HSEsol predicts that C10H22MnN4O16P4 (P-1, triclinic) has a maximum local spin moment of 4.424 Bohr magnetons. EAM (force field) gives FeCo5Pd (R3m) a lowest optical phonon frequency at Γ (imaginary shown as negative) of 49.41 cm⁻¹.